{"formula": "Zn₃CdIn₂P₂N₈", "sg": "P1", "xc": "r²SCAN+D4", "remark": "doubtful: it includes the strain energy of another functional's geometry", "excess enthalpy over a mechanical mixture of Pmn21 Zn₂InPN₄ and Pmn21 Cd₂InPN₄ [meV per atom]": 12.93}